bixbyite indium sesquioxide, N dopant on an O site paired with a Sn dopant on an In site, charge +1, spin 1/2, on the In site with 6 O at a mean 2.18 Å, about C1 symmetry, nucleus: In with 5 O at 2.16 to 2.23 Å and 1 N at 2.17 Å, 2.17 Å from the atom with the most spin
functional: DFT-HSE06
remark: the isotropic part lacks core polarization
isotropic ¹¹⁵In hyperfine coupling a: -166 MHz
axial ¹¹⁵In hyperfine coupling b (A∥ = a + 2b): -0.92 MHz

zinc-blende indium monophosphide (F-43m), antisite P on the In sublattice paired with an In vacancy defect, charge 0, spin 1/2, about Cs symmetry, nucleus: In with 4 P at 2.55 to 2.58 Å, 2.55 Å from the atom with the most spin, mean of 2 alike
functional: r2SCAN on HSE06 geometries
remark: a lower, rearranged state exists; the isotropic part lacks core polarization; in a test radical the isotropic part was over 25% off the all-electron value
isotropic ¹¹⁵In hyperfine coupling a: -83.3 MHz
axial ¹¹⁵In hyperfine coupling b (A∥ = a + 2b): 1.81 MHz